DFT results

crystal, system, theory, remark, result
bare (0001) surface of α-Al2O3, "surface Al atom (bonded to 3 O, and to O of the adsorbate; 0.5 Å above the adsorbate-free surface's top heavy atom) beside intact adsorbed hexafluoroacetylacetone (enol), adsorption density 0.73 nm⁻²", PBEsol ΔSCF on r²SCAN+rVV10 geometries, "its lab check passed, but had no case like this; its calibration, in a metal, may not carry over; at best metastable, as a reacted form is lower; a bond of the surface opens", BE(Al 2p3/2) relative to E_vac of the surface prior to adsorption (single-line experimental calibration) 78.88 eV
RuAl(110) (clean surface), "surface Al atom (bonded to 6 Ru and 2 Al, and to Mo of the adsorbate; 0.3 Å below the adsorbate-free surface's top heavy atom) beside intact adsorbed MoCl5, adsorption density 1.00 nm⁻²", PBEsol ΔSCF on r²SCAN+rVV10 geometries, "its lab check passed, but had no case like this; its calibration, in a metal, may not carry over; at best metastable, as a reacted form is lower", Al 2p3/2 XPS peak position on a Fermi-referenced binding-energy scale calibrated with one measured line 71.50 eV